At the r²SCAN+rVV10 level, the (111) cubic As1 Cs3 Te3 surface (P2<sub>1</sub>3) shows a surface energy of 0.2 J/m2.